Calculated properties

r²SCAN+rVV10 predicts that the band of the O-H stretch of hydrogen-bonded OH bonded to Hf and Si (one mode per cell) at the reacting site before the step O-HfCl3* + Me2NNH2 → O-HfCl2(NHNMe2)* + HCl (earlier: HfCl4 binds at O-H and loses Cl as HCl) on α-cristobalite SiO₂(101) slab bearing 4.9 single silanols (≡Si-OH) per square nanometer of surface (computational cell 1.6 nm² in area) (remark: not checked against measurements) has an IR intensity per cell with the field normal to the surface of 0.2 km/mol.